Relaxed structures from a DFT study of the reaction Si-H* + LaCp3 → Si-La(C5H5)2* + CpH (ligand exchange on a hydrogen-ended surface) on Si(100)-(2×1), with one H on each dimer atom

They can include metastable forms, forms that only their symmetry keeps from distorting, and reference structures, such as a clean host or a free molecule. Many lattices were held, and may come from another functional. Learned potentials proposed many of the starting structures, and made any amorphous part.

A slab (15 C, 39 H, 1 La and 56 Si atoms), relaxed in r2SCAN+rVV10 with the first 32 atoms held:
111
Lattice="10.8715 0 0 0 10.8715 0 0 0 27.5" pbc="T T F"
H 0.806 0.806 6.006
H 6.239 0.804 6
H 1.912 1.912 6.006
H 7.35 1.914 6
H 3.524 3.524 6.006
H 8.957 3.522 6
H 4.63 4.63 6.006
H 10.068 4.632 6
H 0.804 6.239 6
H 6.242 6.242 6.006
H 7.348 7.348 6.006
H 1.914 7.35 6
H 3.522 8.957 6
H 8.959 8.959 6.006
H 4.632 10.068 6
H 10.066 10.066 6.006
Si 0 0 6.928
Si 5.436 0 6.928
Si 2.718 2.718 6.928
Si 8.154 2.718 6.928
Si 0 5.436 6.928
Si 5.436 5.436 6.928
Si 2.718 8.154 6.928
Si 8.154 8.154 6.928
Si 4.077 1.359 8.287
Si 9.513 1.359 8.287
Si 1.359 4.077 8.287
Si 6.795 4.077 8.287
Si 4.077 6.795 8.287
Si 9.513 6.795 8.287
Si 1.359 9.513 8.287
Si 6.795 9.513 8.287
Si 8.131 0.023 9.643
Si 5.46 2.693 9.64
Si 10.847 2.741 9.642
Si 8.176 5.414 9.642
Si 2.693 5.461 9.641
Si 0.022 8.131 9.642
Si 5.414 8.177 9.642
Si 2.744 10.848 9.641
Si 1.361 1.36 10.91
Si 4.079 4.079 10.907
Si 6.796 6.796 10.916
Si 9.511 9.511 10.917
Si 6.795 1.359 11.083
Si 9.51 4.076 11.081
Si 1.357 6.798 11.081
Si 4.082 9.516 11.082
Si 2.719 2.723 12.217
Si 5.437 5.433 12.224
Si 8.153 8.154 12.237
Si 0.005 10.869 12.225
Si 5.439 0.003 12.489
Si 8.148 2.72 12.484
Si 10.866 5.438 12.477
Si 2.721 8.157 12.476
Si 9.596 1.285 13.711
Si 4 1.448 13.713
Si 1.436 4.006 13.704
Si 6.712 4.155 13.725
Si 4.152 6.716 13.707
Si 9.428 6.861 13.726
Si 6.867 9.43 13.738
Si 1.293 9.593 13.719
Si 2.216 0.518 14.933
Si 0.509 2.221 14.923
Si 4.916 3.238 14.941
Si 3.216 4.937 14.93
Si 5.929 7.635 14.944
Si 10.385 8.643 14.932
Si 8.694 10.347 14.918
Si 7.64 5.934 14.956
H 2.62 0.15 16.32
H 0.105 2.625 16.301
H 5.276 2.879 16.339
H 2.833 5.319 16.321
H 8.017 5.549 16.346
H 5.515 8.006 16.327
H 10.744 8.277 16.335
H 8.338 10.728 16.327
H 8.232 2.396 16.56
H 7.912 8.138 17.119
H 6.143 1.06 17.614
C 8.019 2.271 17.617
H 1.376 9.692 17.915
H 1.211 1.513 17.958
C 6.915 1.576 18.169
C 7.914 8.383 18.175
H 5.989 9.478 18.442
H 9.684 3.39 18.58
C 8.779 2.803 18.678
C 0.962 0.845 18.772
C 1.05 10.299 18.751
H 9.822 7.469 18.871
C 6.9 9.08 18.868
La 9.13 10.847 18.93
C 8.921 8.022 19.098
C 6.992 1.688 19.572
C 8.15 2.436 19.889
C 0.684 9.823 20.024
C 0.538 1.234 20.057
C 7.284 9.155 20.226
H 6.282 1.279 20.279
H 0.658 8.787 20.331
H 0.384 2.25 20.395
C 8.529 8.498 20.368
C 0.347 0.064 20.828
H 8.478 2.71 20.884
H 6.709 9.607 21.024
H 9.076 8.371 21.293
H 0.041 0.029 21.867

A slab (15 C, 39 H, 1 La and 56 Si atoms), relaxed in r2SCAN+rVV10 with the first 32 atoms held:
111
Lattice="10.8715 0 0 0 10.8715 0 0 0 27.5" pbc="T T F"
H 0.806 0.806 6.006
H 6.239 0.804 6
H 1.912 1.912 6.006
H 7.35 1.914 6
H 3.524 3.524 6.006
H 8.957 3.522 6
H 4.63 4.63 6.006
H 10.068 4.632 6
H 0.804 6.239 6
H 6.242 6.242 6.006
H 7.348 7.348 6.006
H 1.914 7.35 6
H 3.522 8.957 6
H 8.959 8.959 6.006
H 4.632 10.068 6
H 10.066 10.066 6.006
Si 0 0 6.928
Si 5.436 0 6.928
Si 2.718 2.718 6.928
Si 8.154 2.718 6.928
Si 0 5.436 6.928
Si 5.436 5.436 6.928
Si 2.718 8.154 6.928
Si 8.154 8.154 6.928
Si 4.077 1.359 8.287
Si 9.513 1.359 8.287
Si 1.359 4.077 8.287
Si 6.795 4.077 8.287
Si 4.077 6.795 8.287
Si 9.513 6.795 8.287
Si 1.359 9.513 8.287
Si 6.795 9.513 8.287
Si 8.133 0.022 9.644
Si 5.465 2.687 9.638
Si 10.847 2.739 9.641
Si 8.175 5.414 9.649
Si 2.69 5.464 9.636
Si 0.016 8.135 9.64
Si 5.415 8.176 9.644
Si 2.749 10.847 9.646
Si 1.353 1.351 10.909
Si 4.079 4.077 10.89
Si 6.803 6.809 10.926
Si 9.509 9.511 10.924
Si 6.799 1.353 11.087
Si 9.505 4.064 11.085
Si 1.353 6.801 11.072
Si 4.096 9.519 11.091
Si 2.715 2.725 12.196
Si 5.436 5.428 12.206
Si 10.868 10.867 12.237
Si 8.142 8.181 12.261
Si 8.164 2.688 12.5
Si 10.857 5.443 12.464
Si 2.714 8.164 12.465
Si 5.472 10.861 12.513
Si 3.997 1.443 13.681
Si 1.427 4.009 13.678
Si 6.709 4.141 13.705
Si 4.149 6.721 13.676
Si 9.429 6.873 13.716
Si 1.28 9.581 13.724
Si 9.566 1.212 13.754
Si 6.939 9.478 13.819
Si 2.217 0.523 14.903
Si 0.498 2.219 14.883
Si 4.881 3.249 14.898
Si 3.199 4.954 14.898
Si 7.628 5.935 14.914
Si 5.919 7.647 14.909
Si 10.352 8.662 14.94
Si 8.686 10.396 15.197
H 2.654 0.18 16.289
H 0.13 2.643 16.271
H 5.195 2.894 16.313
H 2.827 5.327 16.297
H 8.002 5.537 16.31
H 5.467 7.956 16.297
H 10.786 8.179 16.292
H 8.209 1.373 16.726
H 7.454 2.908 16.704
H 7.675 7.816 17.087
C 7.759 2.155 17.444
H 1.339 9.591 17.577
H 5.785 1.079 17.782
H 1.129 1.392 17.791
C 7.709 8.155 18.111
C 6.65 1.556 18.224
H 9.618 3.183 18.252
H 5.845 9.357 18.302
C 0.977 10.134 18.44
C 8.695 2.664 18.473
La 9.054 10.568 18.546
C 0.865 0.671 18.551
H 9.595 7.237 18.846
C 6.748 8.966 18.753
C 8.724 7.847 19.043
C 6.921 1.691 19.552
C 8.189 2.379 19.709
C 0.563 9.567 19.661
C 0.384 0.967 19.842
H 0.55 8.513 19.899
C 7.171 9.16 20.087
H 0.214 1.957 20.243
C 8.389 8.465 20.268
H 6.297 1.347 20.367
C 0.182 10.619 20.527
H 8.644 2.63 20.659
H 6.638 9.711 20.852
H 8.958 8.409 21.187
H 10.709 10.51 21.548

A slab (15 C, 39 H, 1 La and 56 Si atoms), relaxed in r2SCAN+rVV10 with the first 32 atoms held:
111
Lattice="10.8715 0 0 0 10.8715 0 0 0 27.5" pbc="T T F"
H 0.806 0.806 6.005
H 6.239 0.804 6
H 1.912 1.912 6.005
H 7.35 1.914 6
H 3.524 3.524 6.005
H 8.957 3.522 6
H 4.63 4.63 6.005
H 10.068 4.632 6
H 0.804 6.239 6
H 6.242 6.242 6.005
H 7.348 7.348 6.005
H 1.914 7.35 6
H 3.522 8.957 6
H 8.959 8.959 6.005
H 4.632 10.068 6
H 10.066 10.066 6.005
Si 0 0 6.928
Si 5.436 0 6.928
Si 2.718 2.718 6.928
Si 8.154 2.718 6.928
Si 0 5.436 6.928
Si 5.436 5.436 6.928
Si 2.718 8.154 6.928
Si 8.154 8.154 6.928
Si 4.077 1.359 8.287
Si 9.513 1.359 8.287
Si 1.359 4.077 8.287
Si 6.795 4.077 8.287
Si 4.077 6.795 8.287
Si 9.513 6.795 8.287
Si 1.359 9.513 8.287
Si 6.795 9.513 8.287
Si 8.13 0.023 9.641
Si 5.461 2.692 9.64
Si 10.847 2.742 9.641
Si 8.177 5.413 9.643
Si 2.695 5.458 9.641
Si 0.023 8.131 9.642
Si 5.412 8.177 9.641
Si 2.74 10.848 9.643
Si 1.355 1.358 10.914
Si 4.079 4.074 10.91
Si 6.795 6.797 10.914
Si 9.511 9.513 10.915
Si 6.796 1.358 11.082
Si 9.513 4.076 11.082
Si 1.359 6.795 11.08
Si 4.077 9.51 11.082
Si 2.718 2.716 12.221
Si 5.438 5.432 12.223
Si 8.154 8.155 12.231
Si 10.868 10.87 12.232
Si 8.154 2.717 12.484
Si 0.001 5.437 12.481
Si 2.717 8.151 12.482
Si 5.436 10.87 12.481
Si 9.592 1.286 13.729
Si 3.995 1.429 13.713
Si 1.441 4 13.712
Si 6.722 4.155 13.719
Si 4.154 6.71 13.713
Si 9.433 6.87 13.72
Si 6.866 9.432 13.729
Si 1.281 9.59 13.721
Si 2.212 0.503 14.944
Si 0.521 2.211 14.932
Si 4.928 3.22 14.919
Si 3.228 4.924 14.938
Si 7.65 5.939 14.946
Si 5.942 7.631 14.933
Si 10.374 8.648 14.944
Si 8.666 10.357 14.938
H 2.583 0.131 16.341
H 0.161 2.606 16.321
H 5.313 2.818 16.299
H 2.854 5.3 16.333
H 8.024 5.572 16.343
H 5.548 7.989 16.322
H 10.771 8.252 16.323
H 8.261 10.758 16.333
H 8.566 2.916 16.701
H 5.183 10.383 16.763
C 8.462 2.896 17.781
C 5.223 10.485 17.842
H 8.906 8.199 17.937
H 10.8 10.131 17.895
H 6.335 3.491 18.084
H 4.599 1.729 18.16
H 10.508 2.335 18.477
C 7.287 3.202 18.505
H 5.835 8.447 18.521
C 4.911 0.781 18.575
C 9.486 2.602 18.711
C 10.166 9.871 18.735
C 9.172 8.857 18.757
C 5.556 9.464 18.764
La 7.72 0.406 18.952
C 5.065 0.489 19.946
C 7.579 3.082 19.88
C 8.939 2.714 20.007
C 10.219 10.456 20.013
C 8.618 8.821 20.05
C 5.46 10.007 20.063
H 0.014 0.379 20.32
H 7.844 8.146 20.388
H 6.89 3.269 20.694
H 4.883 1.172 20.766
C 9.247 9.824 20.824
H 9.473 2.563 20.937
H 5.64 9.475 20.988
H 9.057 10.035 21.87

A slab (15 C, 39 H, 1 La and 56 Si atoms), relaxed in r2SCAN+rVV10 with the first 32 atoms held:
111
Lattice="10.8715 0 0 0 10.8715 0 0 0 27.5" pbc="T T F"
H 0.806 0.806 6.005
H 6.239 0.804 6
H 1.912 1.912 6.005
H 7.35 1.914 6
H 3.524 3.524 6.005
H 8.957 3.522 6
H 4.63 4.63 6.005
H 10.068 4.632 6
H 0.804 6.239 6
H 6.242 6.242 6.005
H 7.348 7.348 6.005
H 1.914 7.35 6
H 3.522 8.957 6
H 8.959 8.959 6.005
H 4.632 10.068 6
H 10.066 10.066 6.005
Si 0 0 6.928
Si 5.436 0 6.928
Si 2.718 2.718 6.928
Si 8.154 2.718 6.928
Si 0 5.436 6.928
Si 5.436 5.436 6.928
Si 2.718 8.154 6.928
Si 8.154 8.154 6.928
Si 4.077 1.359 8.287
Si 9.513 1.359 8.287
Si 1.359 4.077 8.287
Si 6.795 4.077 8.287
Si 4.077 6.795 8.287
Si 9.513 6.795 8.287
Si 1.359 9.513 8.287
Si 6.795 9.513 8.287
Si 8.13 0.021 9.642
Si 5.462 2.692 9.64
Si 10.848 2.742 9.641
Si 8.177 5.412 9.642
Si 2.692 5.459 9.64
Si 0.023 8.132 9.642
Si 5.413 8.18 9.64
Si 2.739 10.849 9.644
Si 1.354 1.36 10.917
Si 4.075 4.074 10.905
Si 6.797 6.799 10.91
Si 9.512 9.513 10.918
Si 6.795 1.354 11.082
Si 9.513 4.075 11.082
Si 1.359 6.797 11.08
Si 4.077 9.514 11.082
Si 10.862 0.006 12.237
Si 2.723 2.714 12.223
Si 5.429 5.442 12.209
Si 8.16 8.149 12.234
Si 5.435 0 12.488
Si 8.154 2.711 12.48
Si 0.001 5.436 12.478
Si 2.717 8.158 12.481
Si 9.587 1.29 13.745
Si 3.997 1.435 13.728
Si 1.441 4.001 13.704
Si 6.709 4.153 13.686
Si 4.153 6.717 13.712
Si 9.439 6.863 13.73
Si 6.869 9.425 13.724
Si 1.284 9.6 13.717
Si 0.518 2.228 14.941
Si 4.928 3.24 14.918
Si 3.222 4.933 14.929
Si 7.644 5.913 14.926
Si 5.95 7.625 14.933
Si 10.384 8.654 14.942
Si 8.665 10.343 14.939
Si 2.206 0.512 14.952
H 2.57 0.126 16.346
H 0.163 2.646 16.325
H 5.329 2.895 16.306
H 2.847 5.308 16.324
H 8 5.489 16.31
H 5.581 8.003 16.327
H 10.786 8.291 16.331
H 8.261 10.71 16.343
H 5.352 0.349 16.611
H 8.57 7.6 17.209
H 8.846 2.415 17.474
C 5.315 0.296 17.694
H 10.758 0.512 17.674
H 4.648 9.071 18.063
H 5.898 2.356 18.32
C 8.463 7.794 18.269
C 9.155 1.909 18.382
C 10.157 0.907 18.485
C 4.945 10.034 18.456
C 5.589 1.355 18.589
H 6.327 7.284 18.65
H 10.515 8.433 18.861
C 7.284 7.617 19.028
La 7.73 10.427 19.001
C 9.491 8.222 19.139
C 8.649 2.151 19.673
C 10.266 0.538 19.839
C 5.003 10.389 19.819
C 5.406 0.872 19.902
H 7.883 2.869 19.933
H 0.081 10.679 20.244
C 7.579 7.952 20.366
C 8.943 8.323 20.435
C 9.319 1.29 20.574
H 4.757 9.745 20.654
H 5.525 1.448 20.812
H 6.889 7.907 21.199
H 9.477 8.616 21.33
H 9.173 1.255 21.647

A slab (15 C, 39 H, 1 La and 56 Si atoms), relaxed in r2SCAN+rVV10 with the first 32 atoms held:
111
Lattice="10.8715 0 0 0 10.8715 0 0 0 27.5" pbc="T T F"
H 0.806 0.806 6.005
H 6.239 0.804 6
H 1.912 1.912 6.005
H 7.35 1.914 6
H 3.524 3.524 6.005
H 8.957 3.522 6
H 4.63 4.63 6.005
H 10.068 4.632 6
H 0.804 6.239 6
H 6.242 6.242 6.005
H 7.348 7.348 6.005
H 1.914 7.35 6
H 3.522 8.957 6
H 8.959 8.959 6.005
H 4.632 10.068 6
H 10.066 10.066 6.005
Si 0 0 6.928
Si 5.436 0 6.928
Si 2.718 2.718 6.928
Si 8.154 2.718 6.928
Si 0 5.436 6.928
Si 5.436 5.436 6.928
Si 2.718 8.154 6.928
Si 8.154 8.154 6.928
Si 4.077 1.359 8.287
Si 9.513 1.359 8.287
Si 1.359 4.077 8.287
Si 6.795 4.077 8.287
Si 4.077 6.795 8.287
Si 9.513 6.795 8.287
Si 1.359 9.513 8.287
Si 6.795 9.513 8.287
Si 8.131 0.023 9.643
Si 5.461 2.693 9.64
Si 10.848 2.74 9.642
Si 8.178 5.41 9.641
Si 2.693 5.46 9.641
Si 0.022 8.132 9.641
Si 5.413 8.178 9.641
Si 2.74 10.849 9.642
Si 1.358 1.359 10.915
Si 4.076 4.075 10.906
Si 6.795 6.794 10.91
Si 9.514 9.514 10.917
Si 6.797 1.359 11.083
Si 9.509 4.071 11.082
Si 1.356 6.797 11.08
Si 4.079 9.516 11.08
Si 0 0.002 12.236
Si 2.723 2.716 12.222
Si 5.433 5.434 12.217
Si 8.157 8.148 12.226
Si 5.435 0.006 12.484
Si 8.151 2.715 12.492
Si 10.869 5.432 12.475
Si 2.717 8.159 12.476
Si 9.596 1.287 13.739
Si 4 1.442 13.725
Si 1.438 4.002 13.704
Si 6.705 4.154 13.716
Si 4.149 6.717 13.702
Si 9.433 6.859 13.72
Si 6.87 9.431 13.713
Si 1.294 9.598 13.723
Si 0.521 2.226 14.943
Si 4.915 3.239 14.943
Si 3.216 4.939 14.928
Si 7.635 5.937 14.936
Si 5.932 7.645 14.924
Si 10.387 8.639 14.929
Si 8.682 10.329 14.919
Si 2.221 0.513 14.954
H 2.605 0.132 16.344
H 0.147 2.641 16.325
H 5.273 2.879 16.342
H 2.831 5.325 16.317
H 8 5.533 16.323
H 5.525 8.05 16.301
H 10.752 8.282 16.333
H 8.308 10.681 16.329
H 5.763 10.79 16.596
H 0.036 0.257 17.114
C 5.911 0.161 17.643
H 7.154 2.017 17.56
H 9.297 6.789 17.871
H 6.608 7 17.977
C 6.636 1.27 18.148
C 10.678 0.247 18.173
H 9.61 2.181 18.476
C 8.714 7.121 18.721
H 4.782 9.42 18.677
C 5.387 10.316 18.736
C 7.299 7.233 18.776
H 0.706 9.191 18.835
C 10.005 1.262 18.887
La 8.214 9.923 18.942
C 0.168 10.098 19.081
C 6.549 1.239 19.554
C 5.788 0.103 19.921
C 9.226 7.467 19.986
C 6.947 7.653 20.073
C 9.943 0.864 20.241
H 6.983 1.962 20.232
H 10.269 7.472 20.269
H 5.943 7.822 20.438
C 10.587 10.481 20.36
C 8.139 7.816 20.819
H 5.526 10.683 20.93
H 9.509 1.436 21.051
H 10.72 9.922 21.277
H 8.203 8.112 21.859

A slab (15 C, 39 H, 1 La and 56 Si atoms), relaxed in r2SCAN+rVV10 with the first 32 atoms held:
111
Lattice="10.8715 0 0 0 10.8715 0 0 0 27.5" pbc="T T F"
H 0.806 0.806 6.006
H 6.239 0.804 6
H 1.912 1.912 6.006
H 7.35 1.914 6
H 3.524 3.524 6.006
H 8.957 3.522 6
H 4.63 4.63 6.006
H 10.068 4.632 6
H 0.804 6.239 6
H 6.242 6.242 6.006
H 7.348 7.348 6.006
H 1.914 7.35 6
H 3.522 8.957 6
H 8.959 8.959 6.006
H 4.632 10.068 6
H 10.066 10.066 6.006
Si 0 0 6.928
Si 5.436 0 6.928
Si 2.718 2.718 6.928
Si 8.154 2.718 6.928
Si 0 5.436 6.928
Si 5.436 5.436 6.928
Si 2.718 8.154 6.928
Si 8.154 8.154 6.928
Si 4.077 1.359 8.287
Si 9.513 1.359 8.287
Si 1.359 4.077 8.287
Si 6.795 4.077 8.287
Si 4.077 6.795 8.287
Si 9.513 6.795 8.287
Si 1.359 9.513 8.287
Si 6.795 9.513 8.287
Si 8.131 0.023 9.642
Si 5.461 2.692 9.641
Si 10.848 2.742 9.641
Si 8.178 5.413 9.643
Si 2.696 5.458 9.642
Si 0.023 8.131 9.642
Si 5.413 8.178 9.641
Si 2.741 10.848 9.643
Si 1.356 1.359 10.914
Si 4.079 4.073 10.91
Si 6.795 6.797 10.913
Si 9.511 9.513 10.915
Si 6.796 1.357 11.083
Si 9.514 4.076 11.082
Si 1.359 6.795 11.08
Si 4.077 9.511 11.082
Si 10.869 -0.001 12.231
Si 2.72 2.715 12.223
Si 5.438 5.433 12.222
Si 8.153 8.155 12.231
Si 8.155 2.717 12.483
Si 0.002 5.436 12.48
Si 2.718 8.152 12.482
Si 5.436 10.87 12.483
Si 9.592 1.287 13.728
Si 3.996 1.43 13.716
Si 1.442 4 13.713
Si 6.723 4.156 13.716
Si 4.154 6.71 13.712
Si 9.434 6.869 13.719
Si 6.866 9.431 13.729
Si 1.283 9.591 13.719
Si 2.211 0.503 14.945
Si 0.521 2.212 14.933
Si 4.93 3.222 14.918
Si 3.229 4.925 14.938
Si 7.652 5.938 14.945
Si 5.943 7.629 14.932
Si 10.376 8.648 14.94
Si 8.667 10.357 14.935
H 2.578 0.129 16.342
H 0.16 2.606 16.322
H 5.323 2.828 16.298
H 2.856 5.299 16.334
H 8.023 5.569 16.342
H 5.548 7.985 16.321
H 10.775 8.249 16.317
H 8.259 10.762 16.327
H 8.568 2.907 16.71
H 5.18 10.392 16.702
C 8.463 2.878 17.79
H 8.849 8.198 17.827
C 5.201 10.495 17.781
H 10.765 10.112 17.868
H 4.596 1.748 18.083
H 6.345 3.5 18.098
C 4.89 0.798 18.506
H 10.501 2.277 18.48
C 7.293 3.193 18.518
H 5.778 8.454 18.477
C 9.483 2.558 18.717
C 9.112 8.827 18.669
C 5.504 9.474 18.712
C 10.117 9.831 18.69
La 7.687 0.386 18.925
C 5.016 0.508 19.88
C 7.583 3.053 19.891
C 8.937 2.663 20.014
C 8.542 8.756 19.954
C 5.394 10.021 20.007
C 10.162 10.372 19.989
H 10.832 0.279 20.329
H 7.756 8.08 20.261
H 4.83 1.196 20.695
H 6.894 3.242 20.705
C 9.173 9.726 20.767
H 9.468 2.493 20.942
H 5.551 9.489 20.936
H 8.972 9.908 21.816

A slab (10 C, 33 H, 1 La and 56 Si atoms), relaxed in r2SCAN+rVV10 with the first 32 atoms held:
100
Lattice="10.8715 0 0 0 10.8715 0 0 0 27.5" pbc="T T F"
H 0.806 0.806 6.005
H 6.239 0.804 6
H 1.912 1.912 6.005
H 7.35 1.914 6
H 3.524 3.524 6.005
H 8.957 3.522 6
H 4.63 4.63 6.005
H 10.068 4.632 6
H 0.804 6.239 6
H 6.242 6.242 6.005
H 7.348 7.348 6.005
H 1.914 7.35 6
H 3.522 8.957 6
H 8.959 8.959 6.005
H 4.632 10.068 6
H 10.066 10.066 6.005
Si 0 0 6.928
Si 5.436 0 6.928
Si 2.718 2.718 6.928
Si 8.154 2.718 6.928
Si 0 5.436 6.928
Si 5.436 5.436 6.928
Si 2.718 8.154 6.928
Si 8.154 8.154 6.928
Si 4.077 1.359 8.287
Si 9.513 1.359 8.287
Si 1.359 4.077 8.287
Si 6.795 4.077 8.287
Si 4.077 6.795 8.287
Si 9.513 6.795 8.287
Si 1.359 9.513 8.287
Si 6.795 9.513 8.287
Si 8.127 0.02 9.643
Si 5.462 2.688 9.642
Si 10.849 2.743 9.637
Si 8.179 5.41 9.645
Si 2.691 5.461 9.636
Si 0.014 8.136 9.644
Si 5.418 8.179 9.64
Si 2.748 10.849 9.645
Si 1.356 1.36 10.907
Si 4.069 4.071 10.9
Si 6.803 6.803 10.914
Si 9.5 9.511 10.925
Si 6.792 1.349 11.089
Si 9.511 4.065 11.083
Si 1.357 6.797 11.072
Si 4.099 9.522 11.087
Si 10.854 0.018 12.218
Si 2.715 2.717 12.222
Si 5.432 5.435 12.196
Si 8.148 8.153 12.26
Si 8.162 2.69 12.487
Si 0 5.434 12.468
Si 2.716 8.173 12.456
Si 5.458 10.863 12.522
Si 3.995 1.442 13.724
Si 1.428 4.002 13.707
Si 6.706 4.142 13.675
Si 4.135 6.715 13.679
Si 9.463 6.874 13.723
Si 1.277 9.606 13.676
Si 9.567 1.237 13.753
Si 6.959 9.486 13.797
Si 2.182 0.517 14.917
Si 0.486 2.22 14.923
Si 4.916 3.257 14.918
Si 3.212 4.945 14.919
Si 7.665 5.904 14.893
Si 5.96 7.61 14.861
Si 10.371 8.696 14.908
Si 8.686 10.428 15.175
H 5 0.417 16.223
H 0.039 8.26 16.23
H 2.519 0.125 16.315
H 0.134 2.598 16.325
H 5.296 2.94 16.322
H 2.848 5.338 16.313
H 7.969 5.486 16.293
H 5.53 7.86 16.307
C 5.291 0.221 17.246
H 9.671 6.692 17.458
H 6.954 1.667 17.569
La 7.267 9.167 17.605
H 3.876 9.485 17.861
C 6.32 0.879 17.955
C 4.705 10.137 18.106
C 9.197 7.218 18.275
H 10.537 8.972 18.575
H 7.442 5.926 18.747
C 9.656 8.416 18.866
C 8.024 6.816 18.954
C 6.38 0.321 19.251
C 5.379 10.195 19.346
C 8.766 8.755 19.912
H 7.05 0.624 20.044
C 7.759 7.764 19.968
H 5.152 9.604 20.223
H 8.854 9.609 20.571
H 6.94 7.728 20.675

A slab (10 C, 33 H, 1 La and 56 Si atoms), relaxed in r2SCAN+rVV10 with the first 32 atoms held:
100
Lattice="10.8715 0 0 0 10.8715 0 0 0 27.5" pbc="T T F"
H 0.806 0.806 6.005
H 6.239 0.804 6
H 1.912 1.912 6.005
H 7.35 1.914 6
H 3.524 3.524 6.005
H 8.957 3.522 6
H 4.63 4.63 6.005
H 10.068 4.632 6
H 0.804 6.239 6
H 6.242 6.242 6.005
H 7.348 7.348 6.005
H 1.914 7.35 6
H 3.522 8.957 6
H 8.959 8.959 6.005
H 4.632 10.068 6
H 10.066 10.066 6.005
Si 0 0 6.928
Si 5.436 0 6.928
Si 2.718 2.718 6.928
Si 8.154 2.718 6.928
Si 0 5.436 6.928
Si 5.436 5.436 6.928
Si 2.718 8.154 6.928
Si 8.154 8.154 6.928
Si 4.077 1.359 8.287
Si 9.513 1.359 8.287
Si 1.359 4.077 8.287
Si 6.795 4.077 8.287
Si 4.077 6.795 8.287
Si 9.513 6.795 8.287
Si 1.359 9.513 8.287
Si 6.795 9.513 8.287
Si 8.13 0.022 9.644
Si 5.464 2.691 9.638
Si 10.849 2.744 9.641
Si 8.178 5.407 9.642
Si 2.69 5.461 9.639
Si 0.019 8.136 9.641
Si 5.415 8.176 9.642
Si 2.743 10.847 9.643
Si 1.356 1.359 10.911
Si 4.078 4.076 10.899
Si 6.8 6.794 10.912
Si 9.511 9.514 10.922
Si 6.795 1.357 11.084
Si 9.51 4.07 11.088
Si 1.354 6.801 11.076
Si 4.082 9.514 11.084
Si 10.852 0.022 12.233
Si 2.729 2.714 12.211
Si 5.427 5.438 12.212
Si 8.15 8.155 12.237
Si 8.159 2.7 12.493
Si 10.869 5.444 12.477
Si 2.713 8.158 12.476
Si 5.45 10.861 12.493
Si 4.007 1.436 13.716
Si 1.443 4.003 13.685
Si 6.708 4.149 13.693
Si 4.146 6.717 13.71
Si 9.432 6.869 13.736
Si 6.913 9.453 13.741
Si 1.279 9.609 13.702
Si 9.548 1.236 13.766
Si 2.199 0.527 14.923
Si 0.496 2.23 14.895
Si 4.928 3.231 14.929
Si 3.219 4.927 14.924
Si 7.621 5.933 14.918
Si 5.936 7.658 14.914
Si 10.299 8.751 14.868
Si 8.558 10.43 15.141
H 2.558 0.147 16.328
H 0.195 2.683 16.283
H 5.313 2.861 16.325
H 2.83 5.302 16.318
H 7.965 5.498 16.303
H 5.553 8.022 16.316
H 10.767 8.383 16.282
H 9.124 2.23 17.335
H 9.695 6.345 17.572
H 7.168 7.189 17.901
La 9.422 9.76 18.081
H 0.692 1.536 18.23
C 9.342 1.693 18.248
C 9.327 6.951 18.389
C 8 7.395 18.562
C 10.62 1.322 18.717
H 7.313 1.376 19.111
C 8.385 1.236 19.184
C 10.091 7.419 19.485
H 0.272 7.225 19.653
C 7.942 8.144 19.764
C 10.455 0.638 19.947
C 9.072 0.6 20.241
H 7.056 8.6 20.188
C 9.233 8.141 20.342
H 0.378 0.249 20.573
H 8.619 0.163 21.121
H 9.515 8.609 21.276

A slab (10 C, 33 H, 1 La and 56 Si atoms), relaxed in r2SCAN+rVV10 with the first 32 atoms held:
100
Lattice="10.8715 0 0 0 10.8715 0 0 0 27.5" pbc="T T F"
H 0.806 0.806 6.005
H 6.239 0.804 6
H 1.912 1.912 6.005
H 7.35 1.914 6
H 3.524 3.524 6.005
H 8.957 3.522 6
H 4.63 4.63 6.005
H 10.068 4.632 6
H 0.804 6.239 6
H 6.242 6.242 6.005
H 7.348 7.348 6.005
H 1.914 7.35 6
H 3.522 8.957 6
H 8.959 8.959 6.005
H 4.632 10.068 6
H 10.066 10.066 6.005
Si 0 0 6.928
Si 5.436 0 6.928
Si 2.718 2.718 6.928
Si 8.154 2.718 6.928
Si 0 5.436 6.928
Si 5.436 5.436 6.928
Si 2.718 8.154 6.928
Si 8.154 8.154 6.928
Si 4.077 1.359 8.287
Si 9.513 1.359 8.287
Si 1.359 4.077 8.287
Si 6.795 4.077 8.287
Si 4.077 6.795 8.287
Si 9.513 6.795 8.287
Si 1.359 9.513 8.287
Si 6.795 9.513 8.287
Si 8.13 0.022 9.642
Si 5.464 2.689 9.637
Si 10.848 2.742 9.643
Si 8.178 5.41 9.645
Si 2.69 5.463 9.637
Si 0.018 8.135 9.639
Si 5.414 8.177 9.644
Si 2.744 10.847 9.645
Si 1.354 1.355 10.914
Si 4.077 4.076 10.892
Si 6.802 6.799 10.917
Si 9.51 9.513 10.918
Si 6.796 1.356 11.083
Si 9.509 4.07 11.09
Si 1.352 6.801 11.074
Si 4.084 9.515 11.088
Si 10.851 0.012 12.236
Si 2.724 2.721 12.206
Si 5.429 5.432 12.205
Si 8.148 8.169 12.243
Si 8.161 2.696 12.494
Si 10.868 5.446 12.477
Si 2.708 8.158 12.474
Si 5.457 10.862 12.496
Si 4.008 1.442 13.7
Si 1.44 4.005 13.689
Si 6.707 4.146 13.692
Si 4.144 6.713 13.692
Si 9.429 6.876 13.732
Si 1.274 9.601 13.715
Si 9.55 1.227 13.765
Si 6.924 9.467 13.764
Si 2.209 0.528 14.908
Si 0.489 2.228 14.893
Si 4.924 3.231 14.926
Si 3.221 4.93 14.921
Si 7.621 5.934 14.909
Si 5.924 7.659 14.898
Si 10.293 8.742 14.895
Si 8.568 10.45 15.186
H 2.613 0.136 16.294
H 0.143 2.673 16.275
H 5.305 2.855 16.322
H 2.838 5.311 16.315
H 7.994 5.506 16.291
H 5.496 8.016 16.286
H 10.746 8.332 16.309
H 7.176 7.286 17.457
H 1.142 1.158 17.635
La 9.505 9.727 18.143
H 9.657 2.267 18.279
H 9.54 6.3 18.254
C 7.715 7.572 18.346
C 0.531 0.901 18.487
C 10.167 1.488 18.832
C 8.957 7.054 18.77
C 7.283 8.517 19.304
H 6.356 9.078 19.267
H 1.744 10.196 19.495
C 0.847 10.804 19.469
C 9.716 0.88 20.029
C 9.294 7.676 19.995
C 8.253 8.574 20.329
C 10.683 10.801 20.428
H 8.806 1.125 20.564
H 10.179 7.482 20.587
H 8.204 9.189 21.218
H 10.64 10.183 21.315
